compound	symmetry	case	method	remark	result
beta-Si3N4	P63/m	interstitial Si, charge -1, Cs symmetry	PBEsol at r2SCAN's lattice	-	bond length Si-N (at the defect) 2.098 Å
diamond-cubic Ge	Fd-3m	N on Ge's site next to Si on Ge's site, at the measured lattice, charge 0, Cs symmetry	HSE06 hybrid DFT	-	bond length Si-N (at the defect, 64-site cell, one k-point) 1.798 Å
Ru(0001) slab with an ordered (2×2) overlayer of O adatoms in threefold hcp positions (¼ monolayer)	-	Si atom (bonded to N and 3 C; one of 2 alike) of intact adsorbed SiMe3(NHSiMe3), coverage 0.99 per nm²	r2SCAN+rVV10	-	bond length Si-N 1.73 Å; shortest bond length Si-C 1.86 Å; longest bond length Si-C 1.89 Å; height above the adsorbate-free surface's top heavy atom 2.9 Å
amorphous SiO2 with 4.1 OH per nm²	-	Si atom (in C6H14NSi; bonded to N and 2 C, and to O of the surface) of the adsorbed product of the step O-H* + SiMe3(NC4H8) → O-SiMe2(NC4H8)* + CH4, coverage 0.69 per nm²	r2SCAN+rVV10	one small patch, and a learned potential made the glass; the surface is metastable, as it has a lower form; the product may have lower forms	bond length Si-N 1.76 Å; shortest bond length Si-C 1.85 Å; longest bond length Si-C 1.86 Å; bond length Si-O (to the surface) 1.64 Å; height above the adsorbate-free surface's top heavy atom 0.9 Å
clean Ir(111)	-	Si atom (in C6H14NSi; bonded to N, and to 3 Ir of the surface) of reacted SiH3(NiPr2) (split into C6H14NSi (on Ir) and 3 × H (on Ir)), coverage 0.98 per nm²	r2SCAN+rVV10	other products may be lower	bond length Si-N 1.68 Å; shortest bond length Si-Ir (to the surface) 2.29 Å; longest bond length Si-Ir (to the surface) 2.35 Å; height above the adsorbate-free surface's top heavy atom 1.8 Å
uncovered, distorted (100) face of TaN in its cubic phase	-	Si atom (in C3H10NSi; bonded to N and 3 C) of reacted SiMe3(NHSiMe3) (split into C3H10NSi (on Ta) and C3H9Si (on Ta)), coverage 0.65 per nm²	r2SCAN+rVV10	the thin slab distorts; the surface is metastable, as it has a lower form; other products may be lower	bond length Si-N 1.72 Å; shortest bond length Si-C 1.87 Å; longest bond length Si-C 1.89 Å; height above the adsorbate-free surface's top heavy atom 2.7 Å
BN	F-43m	Si on B's site next to a vacancy of B, charge -1, Cs symmetry	PBEsol at r2SCAN's lattice	-	bond length Si-N (the shortest at the defect) 1.623 Å
wurtzite gallium nitride	P6$_3$mc, #186	Li incorporated on the Ga sublattice paired with Si incorporated on the Ga sublattice, charge -1, Cs symmetry	RPBE at r2SCAN's lattice	further local modes may be missing	bond length Si-N (the shortest at the defect) 1.726 Å